Calculated properties

## monoclinic C13H13FO4 (#4)
r²SCAN+rVV10 shifted to the HSE06 gap results
refractive index at 589 nm (at 53° from a): 1.66
refractive index at 589 nm (along b): 1.67
refractive index at 589 nm (at 36° from c): 1.72